Calculated properties

HSE06 ΔSCF on r2SCAN+rVV10 geometries gives a Cl atom (in Cl5W; bonded to W, and to Al of the surface; Cl-W 2.53 Å, Cl-surface Al 2.29 Å) of reacted WCl6 (split into Cl5OW (with O from the slab, on Al) and Cl (on Al)) on clean α-Al₂O₃(0001) slab (surface coverage 0.73 nm⁻²) (remark: not checked against measurements; other products may be lower) a Cl 2p3/2 binding energy shift relative to Cl bonded to W in gas-phase WCl₆ of -0.89 eV.
r2SCAN ΔSCF on r2SCAN+rVV10 geometries gives a Cl atom (in Cl4Ta; bonded to Ta; one of 2 alike) of the adsorbed product of the step TaCl5 → TaCl4* + Cl* on clean Al(111) (surface coverage 0.91 nm⁻²) (remark: not checked against measurements; the product may have lower forms) a ΔE_B(Cl 2p3/2) + Φ(adsorbate-free surface), relative to the average over 5 Cl bonded to Ta in gaseous TaCl₅ of -3.47 eV, an initial-state part of the Cl 2p3/2 shift (relative to Cl bonded to Ta in gaseous TaCl5, a mean over 5 such atoms, after adding the adsorbate-free surface's work function) of -1.23 eV and a final-state (screening) part of the Cl 2p3/2 shift (relative to Cl bonded to Ta in gaseous TaCl5, a mean over 5 such atoms, after adding the adsorbate-free surface's work function) of -2.24 eV.